Calculated properties

DFT-PBEsol run on La₄Y₂C₃Se₃ (space group C2/m, No. 12) finished: formation energy from the elements = -1.05 eV/atom
MACE-MPA-0 (machine-learned potential) run on Mg3RhAg2 (space group P-3m1), (10-10) surface, 3.9 Å film finished: surface energy = 0.95 J m⁻²
DFT-r2SCAN run on HfV₂P (space group Cmcm, No. 63), neutral phosphorus vacancy defect (Va_P), 24-atom cell, from the pure elements finished: defect formation energy = 5.65 eV
DFT-PBEsol run on V₄Mo₃Co (space group P4/mmm, No. 123), tantalum dopant on a molybdenum site (Ta_Mo) (8-fold site), 1 in 12 finished: substitution energy = 0.25 eV
DFT-HSE06 run on U₂SbN₂ (space group I4/mmm, No. 139) finished: electronic DOS in a window of about ±0.2 eV centered on the Fermi energy = 0.424 states/eV per atom, DOS spin polarization near EF = 83.39 %, maximum site-projected spin moment = 1.303 μB
HSE12s run on BaLa₃Ag₄ (space group P4/mmm, No. 123) finished: electronic DOS in a window of about ±0.4 eV centered on the Fermi energy = 0.793 states/eV per atom
DFT-HSE06 run on Cu₂Al₂SeTe₃ (space group Cm, No. 8) finished: calculated E_gap = 1.10 eV
DFT-PBEsol run on CoIn (space group P6/mmm), Zn substituting for In (site 2 of 2), 1 in 18 finished: substitution energy = 0.18 eV